DFT results

Within r2SCAN+rVV10, amorphous In50Ge30W20 oxide (remark: a learned potential made the glass) is found to have a ρ of 6.237 g/cc, a Young's modulus of 80.8 GPa, an average cation coordination number of 5.29, a mean nearest-neighbour bond distance of 2.005 Å and an energy of formation of -1.91 eV per atom.
melt-quenched amorphous Al₀.₃₉Si₀.₃₅B₀.₂₆OxNy (N/(N+O) = 0.12) was studied in r2SCAN+rVV10 (remark: a learned potential made the glass), where its ρ equals 2.518 g/cc, its Young's modulus equals 92.4 GPa, its average cation coordination number equals 3.83, its mean nearest-neighbour bond distance equals 1.655 Å and its energy of formation equals -2.68 eV per atom.
Within r²SCAN, melt-quenched amorphous Si₀.₀₅B₀.₅N₀.₄₅ (3.477 g/cm3) (remark: a learned potential made the glass) is found to have a low-frequency dielectric constant of 11.4.
Within r2SCAN+rVV10, melt-quenched amorphous Te₈₉Ge₁₁ (remark: a learned potential made the glass) is found to have a ρ of 5.617 g/cc, a Young's modulus of 19.0 GPa, an average coordination number of 2.41, a mean nearest-neighbour bond distance of 2.781 Å and an energy of formation of 0.106 eV per atom.
Within a learned potential, amorphous As27Ge18Si15S40 is found to have a ρ of 3.037 g/cc, an atomic density of 36.33 atoms/nm³ and an average coordination number of 2.918.
Within r2SCAN with HSE06's shift, melt-quenched amorphous Al₂O₃-SiO₂-B₂O₃ (36.9 mol% Al₂O₃ and 16.9 mol% B₂O₃, balance SiO₂) (remark: a learned potential made the glass) is found to have a calculated Tauc gap of 6.40 eV and a real part of the refractive index at 633 nm of 1.541.
melt-quenched amorphous As₅₀Te₃₀Sb₁₂P₈ was studied in r2SCAN with HSE06's shift (remark: a learned potential made the glass; this method failed a lab check: Tauc gap, between like materials), where its calculated Tauc gap equals 0.436 eV.
Within a learned potential, melt-quenched amorphous Se₄₇Ge₂₉As₂₄ is found to have a ρ of 4.388 g/cc, an atomic density of 34.70 atoms/nm³ and an average coordination number of 2.837.
amorphous Si52Y38Ca10 oxynitride with 20% N was studied in r2SCAN with HSE06's shift (remark: a learned potential made the glass), where its calculated Tauc gap equals 4.90 eV and its real part of the refractive index at 633 nm equals 1.821.
melt-quenched amorphous Y₂O₃-SiO₂-B₂O₃-Al₂O₃ (26.9 mol% Y₂O₃, 20.8 mol% B₂O₃ and 6.2 mol% Al₂O₃, balance SiO₂) was studied in r²SCAN (remark: a learned potential made the glass), where its low-frequency dielectric constant equals 9.98.
amorphous Si52Y35Al13 oxide was studied in r²SCAN (remark: a learned potential made the glass), where its low-frequency dielectric constant equals 9.84.
amorphous Ge36Sb14S50 was studied in r²SCAN (remark: a learned potential made the glass), where its low-frequency dielectric constant equals 17.5.
Within r2SCAN+rVV10, melt-quenched amorphous La₂O₃-SiO₂-PbO (28.2 mol% La₂O₃ and 25.6 mol% PbO, balance SiO₂) (remark: a learned potential made the glass) is found to have a ρ of 5.664 g/cc, a Young's modulus of 61.5 GPa, an average cation coordination number of 5.52, a mean nearest-neighbour bond distance of 2.270 Å and an energy of formation of -3.11 eV per atom.
Within r2SCAN with HSE06's shift, melt-quenched amorphous Si₀.₆₉La₀.₂₁Al₀.₁OxNy (N/(N+O) = 0.5) (remark: a learned potential made the glass) is found to have a real part of the refractive index at 633 nm of 1.896.
Within r²SCAN, melt-quenched amorphous Ca₇₀Zr₂₀La₅N₅ (remark: a learned potential made the glass) is found to have a ρ of 2.427 g/cc, an average coordination number of 12.0, a mean nearest-neighbour bond distance of 3.710 Å and an energy of formation of 0.0101 eV per atom.
Within r2SCAN with HSE06's shift, melt-quenched amorphous SiO₂-Al₂O₃-Y₂O₃ (22.7 mol% Al₂O₃ and 10.7 mol% Y₂O₃, balance SiO₂) (remark: a learned potential made the glass) is found to have a calculated Tauc gap of 6.52 eV and a real part of the refractive index at 633 nm of 1.615.
amorphous P15S60Se25 was studied in r2SCAN+rVV10 (remark: a learned potential made the glass), where its ρ equals 2.596 g/cc, its Young's modulus equals 10.3 GPa, its average coordination number equals 2.15, its mean nearest-neighbour bond distance equals 2.160 Å and its energy of formation equals 0.00152 eV per atom.
amorphous Ge50Sn12Te38 was studied in r2SCAN+rVV10 (remark: a learned potential made the glass), where its ρ equals 5.624 g/cc, its Young's modulus equals 38.6 GPa, its average coordination number equals 3.28, its mean nearest-neighbour bond distance equals 2.683 Å and its energy of formation equals 0.0467 eV per atom.
melt-quenched amorphous La₀.₅Sc₀.₅O₁.₅ was studied in r²SCAN (remark: a learned potential made the glass), where its low-frequency dielectric constant equals 23.7.
melt-quenched amorphous TiO₂-SiO₂-Ta₂O₅ (25.8 mol% SiO₂ and 7.5 mol% Ta₂O₅, balance TiO₂) was studied in r²SCAN (remark: a learned potential made the glass), where its low-frequency dielectric constant equals 16.7.
melt-quenched amorphous Bi₂O₃-PbO (38.9 mol% Bi₂O₃, balance PbO) was studied in r²SCAN (remark: a learned potential made the glass), where its low-frequency dielectric constant equals 18.5.
amorphous Zn52Si30Ga12Al6 oxide was studied in r2SCAN with HSE06's shift (remark: a learned potential made the glass), where its real part of the refractive index at 633 nm equals 1.754.
Within r2SCAN with HSE06's shift, melt-quenched amorphous Se₅₀Te₂₉Ge₂₁ (remark: a learned potential made the glass; this method failed a lab check: Tauc gap, between like materials) is found to have a calculated Tauc gap of 1.18 eV.
amorphous As40Ga10Se32.5Te17.5 was studied in a learned potential, where its ρ equals 4.751 g/cc, its atomic density equals 33.68 atoms/nm³ and its average coordination number equals 2.689.